AgInGa4Te8 (space group C2) by r2SCAN+rVV10 -> bulk modulus divided by modulus of rigidity 1.83, compressional wave velocity 3.19 km s⁻¹, vt 1.80 km s⁻¹, average sound velocity 2.00 km s⁻¹, Debye temperature 188 K, amorphous limit of the lattice thermal conductivity 0.38 W/(m·K)
Zr2ON2 (space group P1) by r2SCAN shifted to the HSE06 gap -> n (λ = 589 nm, E at 38° to a) 2.68, refractive index for 589 nm light polarised at an angle of 42° to the b-axis 2.70, refractive index for 589 nm light polarised at an angle of 54° to the b-axis 2.70